Crystal, Space group, Functional, Result
monoclinic AuTlS₂, No. 13, r2SCAN+rVV10, density 7.63 g/cm^3; E_compound − E_competing phases 61 meV/atom; cohesive energy 3.26 eV atom⁻¹
trigonal CeLi₃Sb₂, No. 164, r²SCAN, density 4.90 g/cm^3; E_compound − E_competing phases -32 meV/atom; cohesive energy 3.30 eV atom⁻¹
cubic Ga₄Rh₃Ru, No. 229, r²SCAN, density 10.62 g/cm^3; E_compound − E_competing phases -9 meV/atom; cohesive energy 4.92 eV atom⁻¹; total DOS at the Fermi energy 0.24 per eV per atom
Be2PN3, Cmc21, r²SCAN, density 3.23 g/cm^3; E_compound − E_competing phases -164 meV/atom; cohesive energy 5.39 eV atom⁻¹